Within LDA, InGaAl2O6 [Cm, #8] (+1.5% biaxial (010) strain at constant perpendicular cell length) (remark: doubtful) is found to have a hole eff. mass (directional harmonic avg.) of 3.106 m_0.